Computed values

HSE06 ΔSCF on r2SCAN geometries gives a Ga atom (with a share of the trapped electrons; neighbours O at 1.89 and 1.96 Å; H at 1.64 Å; nearest metal Ga at 2.49 Å; 1.23 Å from the defect) at an O vacancy holding one H (charge -1; as H on metal; the missing O was bonded to 2 Ga and 1 Zn; nearest metals Ga at 1.2 Å, Ga at 1.8 Å, Zn at 2.1 Å, Ga at 3.4 Å and Ga at 3.7 Å) in amorphous gallium-zinc oxide (1:1 Ga:Zn) (remark: not checked against measurements; a learned potential made the glass; metals trap two of the electrons; without the cell's charged background, about 0.2 eV higher per unit of positive charge) a core-level Ga 2p binding-energy shift (relative to its element's mean in the defect-free film) of -0.24 eV.